Simulation summary

Crystal  Symmetry  Case  Functional  Remark  Result
cubic Fe5ZnO8  F-43m  neutral Zn antisite on the Fe site (4-fold site), 28-atom cell, μ_i = μ_i(pure element)  DFT-PBEsol  doubtful  formation energy 0.8 eV
tetragonal ordered Zr0.5Ti0.5PdSn  P-4m2  Cu-on-Pd substitution, 12.5% Cu substitution  DFT-PBEsol  -  unit-cell edge length a 4.389 Å; unit cell dimension c 6.211 Å; mean dopant–neighbour distance over the 8 closest atoms 2.662 Å; relative variation of the volume per atom -0.777 %